Computed values

t-HfO2 (101) slab in vacuum (P42/nmc, 6 cation layers), indexed on a 3.6 × 3.6 × 5.2 Å cell, bare, doped with 1 Y for Hf and 1 interstitial H per 45 Å² cell, dopants in the second cation layer
functional: r²SCAN+rVV10
remark: not checked against measurements; the doped film is only metastable
solution energy (taking up bixbyite Y2O3 and H2O and giving off monoclinic HfO2): -0.325 eV per Y
Δ(E_vac,near − E_vac,far) on doping (faces near to and far from the dopants): 0.53 eV